Calculated properties

crystal & symmetry & theory & a-axis length [Å] & unit-cell edge length c [Å] & ρ [g/cm³] & mean nearest-neighbour distance [Å] & minimum first-shell coordination distance d$_{min}$ of Ta [Å] & distance from Ta to its farthest first-shell neighbor [Å] \\
\hline
TaRu$_2$Al & P4/mmm & r2SCAN & 3.102 & 6.064 & 11.67 & 2.659 & 2.681 & 2.681 \\